| formula | space group | theory | resistivity–mean free path product along the worst axis [×10⁻¹⁶ Ω m²] | transport spin polarisation [%] |
|---|---|---|---|---|
| OsY6SrBr12 | R-3, rhombohedral | r2SCAN+rVV10 | 353 | -100 |